Ta4NiGe [P4/mcc] / DFT (r2SCAN) / formation energy from the elements: -0.32 eV/atom
MnCo2In8 [Cmmm] / DFT (r2SCAN) / formation energy from the elements: -0.01 eV/atom
Sm2PdO4 [Cmce] / DFT (r2SCAN) / formation energy from the elements: -2.85 eV/atom
In2BiP [I-42d] / r2SCAN+rVV10 / formation energy from the elements: -0.16 eV/atom
ScGaN2 [Pna2_1] / hybrid DFT (HSE06) / formation energy from the elements: -1.13 eV/atom
LiSr2O2Cl [R-3m] / DFT (r2SCAN) / formation energy from the elements: -2.62 eV/atom
AgGeSiP3 [Cc] / DFT (r2SCAN) / formation energy from the elements: -0.08 eV/atom
Ba7CaLa16Cu4Pt4O40 [P1] / r2SCAN+U / formation energy from the elements: -2.96 eV/atom
Zr3N4 [Pnma] / r2SCAN+rVV10 / formation energy from the elements: -1.88 eV/atom
Bi8InIr7O32 [P1] / r2SCANh / formation energy from the elements: -0.98 eV/atom
Li3Pd [Fm-3m] / DFT (r2SCAN) / formation energy from the elements: -0.26 eV/atom
LiTbSe2 [R-3m] / DFT (r2SCAN) / formation energy from the elements: -1.96 eV/atom
Fe2GeO5 [P-1] / hybrid DFT (HSE06) / formation energy from the elements: -1.72 eV/atom
Ta2Se [P-3m1] / optB86b-vdW / formation energy from the elements: -0.17 eV/atom
Cu4In3AlSe8 [P1] / DFT (r2SCAN) / formation energy from the elements: -0.60 eV/atom
Th2PI2 [P-3m1] / vdW-DF3-opt2 / formation energy from the elements: -1.37 eV/atom